Calculated properties

rev-vdW-DF2//r2SCAN+rVV10 gives SiH3(NMe2) adsorbed on bare monoclinic HfO2(001) (molecular adsorption, coverage 0.95 nm⁻²) (remark: not checked against measurements; the surface is metastable, as it has a lower form; at best metastable, as a reacted form is lower in r2SCAN+rVV10; a bond of the surface opens) an E$_{ad}$ (negative values indicate attraction to the surface) of -1.67 eV.